K4(O2)F2 [C2/m]
functional: the Bethe-Salpeter equation for an X-ray absorption spectrum (on r²SCAN's bands)
cross-section at the first peak of the O K edge by the Bethe-Salpeter equation: 4.96 Mb

(NO)(BF4) [Pnma]
functional: the Bethe-Salpeter equation for an X-ray absorption spectrum (on r²SCAN's bands)
cross-section at the first peak of the O K edge by the Bethe-Salpeter equation: 9.86 Mb